{"compound": "Sn2PO4", "space_group": "C2", "method": "r2SCAN+rVV10", "ε″ (interband, 3 eV)": 0.42, "ε″ (interband, 5 eV)": 1.5}
{"compound": "Sr2LaPtO6", "space_group": "Fm-3m", "method": "r²SCAN", "ε″ (interband, 0.5 eV)": 0.91, "ε″ (interband, 0.75 eV)": 0.20, "ε″ (interband, 1 eV)": 0.12, "ε″ (interband, 1.25 eV)": 0.30, "ε″ (interband, 1.5 eV)": 0.46, "ε″ (interband, 2 eV)": 1.1}
{"compound": "CeTcIrSi2", "space_group": "I-4m2", "method": "r²SCAN", "ε″ (interband, 3 eV)": 12, "ε″ (interband, 5 eV)": 9.7}
{"compound": "TiRh2Zn", "space_group": "P4/mmm", "method": "r²SCAN", "ε″ (interband, 0.5 eV)": 41, "ε″ (interband, 0.75 eV)": 34, "ε″ (interband, 1 eV)": 31, "ε″ (interband, 1.25 eV)": 31, "ε″ (interband, 1.5 eV)": 27, "ε″ (interband, 2 eV)": 24}
{"compound": "In7Sn", "space_group": "Fm-3m", "method": "r²SCAN", "ε″ (interband, 0.5 eV)": 170, "ε″ (interband, 0.75 eV)": 50, "ε″ (interband, 1 eV)": 29, "ε″ (interband, 1.25 eV)": 29, "ε″ (interband, 1.5 eV)": 34, "ε″ (interband, 2 eV)": 16}
{"compound": "RhNb4S8", "space_group": "P63/mmc", "method": "r²SCAN", "ε″ (interband, 0.5 eV)": 27, "ε″ (interband, 0.75 eV)": 22, "ε″ (interband, 1 eV)": 13, "ε″ (interband, 1.25 eV)": 12, "ε″ (interband, 1.5 eV)": 5.9, "ε″ (interband, 2 eV)": 9.5}
{"compound": "LaYPt4Sn2", "space_group": "P-6m2", "method": "r²SCAN", "ε″ (interband, 0.5 eV)": 57, "ε″ (interband, 0.75 eV)": 40, "ε″ (interband, 1 eV)": 31, "ε″ (interband, 1.25 eV)": 16, "ε″ (interband, 1.5 eV)": 11, "ε″ (interband, 2 eV)": 8.9}
{"compound": "Fe7Ge", "space_group": "I4/mmm", "method": "r²SCAN", "ε″ (interband, 3 eV)": 13, "ε″ (interband, 5 eV)": 6.3}
{"compound": "Ca4RuZn", "space_group": "C2/c", "method": "r²SCAN", "ε″ (interband, 0.5 eV)": 63, "ε″ (interband, 0.75 eV)": 43, "ε″ (interband, 1 eV)": 33, "ε″ (interband, 1.25 eV)": 27, "ε″ (interband, 1.5 eV)": 21, "ε″ (interband, 2 eV)": 11}
{"compound": "Co4RhIr", "space_group": "Immm", "method": "r²SCAN", "ε″ (interband, 0.5 eV)": 28, "ε″ (interband, 0.75 eV)": 54, "ε″ (interband, 1 eV)": 52, "ε″ (interband, 1.25 eV)": 47, "ε″ (interband, 1.5 eV)": 43, "ε″ (interband, 2 eV)": 37}
{"compound": "Sc3In", "space_group": "Pm-3m", "method": "r²SCAN", "ε″ (interband, 3 eV)": 8.3, "ε″ (interband, 5 eV)": 6.3}
{"compound": "PtAg5Zn6", "space_group": "Immm", "method": "r²SCAN", "ε″ (interband, 0.5 eV)": 99, "ε″ (interband, 0.75 eV)": 47, "ε″ (interband, 1 eV)": 17, "ε″ (interband, 1.25 eV)": 8.1, "ε″ (interband, 1.5 eV)": 5.0, "ε″ (interband, 2 eV)": 2.7}
{"compound": "La2Ru2Al", "space_group": "Cmce", "method": "r²SCAN", "ε″ (interband, 3 eV)": 19, "ε″ (interband, 5 eV)": 7.0}
{"compound": "LaY3Cu2", "space_group": "P4/mmm", "method": "r²SCAN", "ε″ (interband, 3 eV)": 6.4, "ε″ (interband, 5 eV)": 6.4}
{"compound": "HfCu5Al7", "space_group": "Imm2", "method": "r²SCAN", "ε″ (interband, 0.5 eV)": 80, "ε″ (interband, 0.75 eV)": 53, "ε″ (interband, 1 eV)": 41, "ε″ (interband, 1.25 eV)": 35, "ε″ (interband, 1.5 eV)": 32, "ε″ (interband, 2 eV)": 30}
{"compound": "SrLa2Pt2", "space_group": "P4/mbm", "method": "r²SCAN", "ε″ (interband, 0.5 eV)": 73, "ε″ (interband, 0.75 eV)": 45, "ε″ (interband, 1 eV)": 34, "ε″ (interband, 1.25 eV)": 29, "ε″ (interband, 1.5 eV)": 21, "ε″ (interband, 2 eV)": 11}
{"compound": "YZn2Ga", "space_group": "P63/mmc", "method": "r²SCAN", "ε″ (interband, 0.5 eV)": 34, "ε″ (interband, 0.75 eV)": 30, "ε″ (interband, 1 eV)": 29, "ε″ (interband, 1.25 eV)": 26, "ε″ (interband, 1.5 eV)": 30, "ε″ (interband, 2 eV)": 42}
{"compound": "BaScCo4P4", "space_group": "P4/mmm", "method": "r²SCAN", "ε″ (interband, 0.5 eV)": 41, "ε″ (interband, 0.75 eV)": 39, "ε″ (interband, 1 eV)": 29, "ε″ (interband, 1.25 eV)": 20, "ε″ (interband, 1.5 eV)": 15, "ε″ (interband, 2 eV)": 11}
{"compound": "ZrPd7As2", "space_group": "I4/mmm", "method": "r²SCAN", "ε″ (interband, 3 eV)": 12, "ε″ (interband, 5 eV)": 8.4}
{"compound": "La2CuAu", "space_group": "Pmn21", "method": "r²SCAN", "ε″ (interband, 3 eV)": 6.9, "ε″ (interband, 5 eV)": 5.3}
{"compound": "Ag7ZnAl4", "space_group": "C2/m", "method": "r²SCAN", "ε″ (interband, 0.5 eV)": 39, "ε″ (interband, 0.75 eV)": 18, "ε″ (interband, 1 eV)": 21, "ε″ (interband, 1.25 eV)": 23, "ε″ (interband, 1.5 eV)": 22, "ε″ (interband, 2 eV)": 18}
{"compound": "Y3GaAl2", "space_group": "P-3m1", "method": "r²SCAN", "ε″ (interband, 0.5 eV)": 3.9, "ε″ (interband, 0.75 eV)": 9.0, "ε″ (interband, 1 eV)": 15, "ε″ (interband, 1.25 eV)": 33, "ε″ (interband, 1.5 eV)": 43, "ε″ (interband, 2 eV)": 30}
{"compound": "TbAl3", "space_group": "R-3m", "method": "r²SCAN", "ε″ (interband, 3 eV)": 20, "ε″ (interband, 5 eV)": 7.5}
{"compound": "Ba4LaBi3O12", "space_group": "Im-3m", "method": "r²SCAN", "ε″ (interband, 0.5 eV)": 7.0, "ε″ (interband, 0.75 eV)": 1.8, "ε″ (interband, 1 eV)": 0.61, "ε″ (interband, 1.25 eV)": 0.32, "ε″ (interband, 1.5 eV)": 0.77, "ε″ (interband, 2 eV)": 2.1}